DFT results

SrOs2O6 (P-31m); hybrid DFT (HSE06); calculated bandgap energy: 2.37 eV
Na2MoO4 (I-42d); hybrid DFT (HSE06); calculated bandgap energy: 5.96 eV; vs observed: Na2MoO4 (Fd-3m): optical gap = 4.57 eV (absorption edge from [F(R)hv]^2 plot, UV-Vis diffuse reflectance)
Pb₂BiSbO₆ (R3̄); DFT (r2SCAN); calculated bandgap energy: 2.46 eV
GaSiSe (R-3m); hybrid DFT (HSE06); calculated bandgap energy: 1.93 eV
Cs2KAlAs2 (Pccm); hybrid DFT (HSE06); calculated bandgap energy: 1.53 eV
ZrF4 (P21/c); hybrid DFT (HSE06); calculated bandgap energy: 7.85 eV
calcite-type magnesium carbonate; DD-r²SCANH; calculated bandgap energy: 9.73 eV
cesium potassium lutetium oxide (CsK₂Lu₃O₆) (Cmcm); hybrid DFT (HSE06); calculated bandgap energy: 4.91 eV